Computed values

HfFe5B2 (Immm) / r2SCAN meta-GGA / density of states within about 0.4 eV of the Fermi level: 0.383 states/eV per atom / spin polarisation near the Fermi level: -2.70 % / largest spin moment on one atom: 2.446 μB
Mn-Fe-Co-Ni compound MnFeCo2Ni4 (P4/mmm, #123) / DFT (PBEsol) / density of states within about 0.4 eV of the Fermi level: 1.112 states/eV per atom / spin polarisation near the Fermi level: -6.61 % / largest spin moment on one atom: 2.829 μB
scandium zinc oxide (Sc3ZnO) (Pm-3m, #221) / vdW-DF3-opt2 / density of states within about 0.4 eV of the Fermi level: 0.499 states/eV per atom
Ca-Ir-Ga compound Ca3Ir2Ga (R-3c, #167) / HISS / density of states within about 0.4 eV of the Fermi level: 0.405 states/eV per atom
Zr3C2Sn (P6_3/mmc, #194), Mo_Zr defect (3-fold site), substitution level 1/18 / DFT (PBEsol) / density of states within about 0.4 eV of the Fermi level: 0.339 states/eV per atom
InGaNAs (P3m1), Pb substituting for In, 1 in 9 / DFT (PBEsol) / density of states within about 0.4 eV of the Fermi level: 0.158 states/eV per atom
V12Ga3Sn (Pmmm), neutral V-on-Ga antisite (site 1 of 2), 32-atom cell / r2SCAN+SOC / density of states within about 0.4 eV of the Fermi level: 1.218 states/eV per atom
scandium bismuth ruthenium oxide (ScBiRu2O6) (R3, #146), Mg_Sc defect, substitution level 1/4 / DFT (PBEsol) (remark: doubtful: the average over energy may be far from the value at the Fermi level itself, and can even change the other way) / density of states within about 0.4 eV of the Fermi level: 0.694 states/eV per atom